DFT results

elementary step Al(CH<sub>3</sub>)<sub>3</sub>* → Al(CH<sub>3</sub>)<sub>2</sub>* + CH<sub>3</sub>* on the Mo(110) surface precovered by acetylacetonate (2.3 per nm²), 1.75 nm² cell, acac: acetylacetonate | r2SCAN+rVV10//rev-vdW-DF2 (remark: the same calculation in rev-vdW-DF2 missed its lab check on clean surfaces' barriers; the layer has a lower arrangement that the search missed) | activation barrier relative to the adsorbed reactant 0.21 eV | TS energy vs. gas-phase reactant -1.32 eV
the reaction HCHO* → HCO* + H* on Ir(111) precovered with 1.9 hfac per nm², 1.61 nm² cell, hfac: hexafluoroacetylacetonate | optB88-vdW//rev-vdW-DF2 (remark: the same calculation in rev-vdW-DF2 missed its lab check on clean surfaces' barriers; the saddle is mainly another motion than the bond's breaking) | activation barrier relative to the adsorbed reactant 0.31 eV | activation energy of the reverse reaction from the separately adsorbed products 0.85 eV
formation of RuCl2(CO)2* and CO* from RuCl2(CO)3* on ruthenium (0001) precovered with CH3 at an areal density of 3.9 × 10¹⁴ cm⁻², 1.02 nm² cell | r2SCAN+rVV10//rev-vdW-DF2 (remark: the same calculation in rev-vdW-DF2 missed its lab check on clean surfaces' barriers; it may split as it lands) | activation barrier relative to the adsorbed reactant 0.20 eV
the reaction CH3OH* → CH3* + OH* on Rh(111) precovered with 1.9 (MeCp) per nm², 1.57 nm² cell | RPBE//rev-vdW-DF2 | activation barrier relative to the adsorbed reactant 2.34 eV | activation energy of the reverse reaction from the separately adsorbed products 2.30 eV | TS energy vs. gas-phase reactant 2.44 eV